First-principles data

At the vdW-DF3-opt2 level, NbSrNO2 (P4/mmm) shows an energy relative to the Ima2 phase of 76.59 meV per atom.